DFT results

| crystal | symmetry | theory | calculated density [g cm⁻³] | mean nearest-neighbour (NN) spacing [Å] | lattice parameter along the a axis [Å] | length of lattice vector c [Å] | average Nb-site bond length (6 nearest neighbors) [Å] |
|---|---|---|---|---|---|---|---|
| NbSeS | P-6m2 | PBE+D3(BJ) | 5.665 | 2.517 | 3.361 | 24.44 | 2.529 |